{"formula": "OH-terminated α-cristobalite SiO2(101) bearing 4.9 single Si–OH groups per square nanometer", "case": "O atom (in C4H12NO3Si; bonded to C and O; accepting an H bond from O) of the adsorbed product of the step O-SiMe2(NMe2)* + O3 → O-SiMe(NMe2)(CH2-OOOH)* (earlier: SiMe2(NMe2)2 binds at O-H and loses NMe2 as HNMe2), surface coverage 0.61 nm⁻²", "xc": "PBEsol ΔSCF on r2SCAN+rVV10 geometries", "remark": "its lab check passed, but had no case like this; the product may have lower forms", "O 1s core-level binding energy (CLBE, from the surface's pre-adsorption vacuum level, aligned to one measured peak) [eV]": 539.31, "binding energy offset of the oxygen 1s photoemission peak from the substrate's own peak [eV]": 1.37}
{"formula": "hydroxylated monoclinic HfO2(001) surface (7.6 bridging OH/nm²)", "case": "surface O atom (bonded to 2 Hf, and to Hf of the adsorbate; 0.6 Å below the adsorbate-free surface's top heavy atom; one of 2 alike) beside the adsorbed product of the step O-H* + Hf(NMe2)4 → O-Hf(NMe2)3* + HNMe2, surface coverage 0.95 nm⁻²", "xc": "PBEsol ΔSCF on r2SCAN+rVV10 geometries", "remark": "its lab check passed, but had no case like this; the product may have lower forms", "O 1s core-level binding energy (CLBE, from the surface's pre-adsorption vacuum level, aligned to one measured peak) [eV]": 534.98, "binding energy offset of the oxygen 1s photoemission peak from the substrate's own peak [eV]": -0.43}
{"formula": "pristine (0001) facet of α-phase Al2O3", "case": "surface O atom (bonded to 2 Al, and to Si of the adsorbate; 0.4 Å above the adsorbate-free surface's top heavy atom) beside intact adsorbed SiHCl3, surface coverage 0.73 nm⁻²", "xc": "HSE06 ΔSCF on r2SCAN+rVV10 geometries", "remark": "its lab check passed, but had no case like this; at best metastable, as a reacted form is lower; a bond of the surface opens", "O 1s core-level binding energy (CLBE, from the surface's pre-adsorption vacuum level, aligned to one measured peak) [eV]": 537.17, "binding energy offset of the oxygen 1s photoemission peak from the substrate's own peak [eV]": 1.93}
{"formula": "Si(100)-(2×1), with one H on each dimer atom", "case": "O atom (in ClOS; bonded to S, and to Si of the surface) of reacted SOCl2 (split into ClOS (on Si) and Cl (on Si)), coverage 0.85 per nm²", "xc": "HSE06 ΔSCF on r2SCAN+rVV10 geometries", "remark": "its lab check passed, but had no case like this; other products may be lower", "O 1s core-level binding energy (CLBE, from the surface's pre-adsorption vacuum level, aligned to one measured peak) [eV]": 536.93}
{"formula": "TiN(001)/monoclinic HfO2(010)/TiN(001) capacitor", "case": "O atom (bonded to 2 Hf at 1.97 to 2.10 Å and 1 Ti at 2.08 Å; 3.0 Å from the defect's centre; 2.0 Å into the monoclinic HfO2(010) from the electrode's outer plane) at interstitial F (2.0 Å into the monoclinic HfO2(010) from the electrode's outer plane) in a stack", "xc": "LAK ΔSCF on r2SCAN geometries", "remark": "atoms' shifts narrowly missed their lab check; one small model of the interface; the stack has a lower, rebuilt form; includes a wider rearrangement of the stack; atoms move off their sites; the oxide's binding energies are probably too high", "O 1s BE (vs. E_F, calibrated to one measured line) [eV]": 530.84}
{"formula": "a-InGaZnO4 (6.9 OH/nm²)", "case": "surface O atom (bonded to H and Ga; donating an H bond to O; level with the surface's top heavy atom)", "xc": "HSE06 ΔSCF on r2SCAN+rVV10 geometries", "remark": "its lab check passed, but had no case like this; one small patch, and a learned potential made the glass; the surface is metastable, as it has a lower form", "E_B(O 1s) (E_vac = 0, calibrated to one experimental line) [eV]": 536.12, "binding energy offset of the oxygen 1s photoemission peak from the substrate's own peak [eV]": 1.58}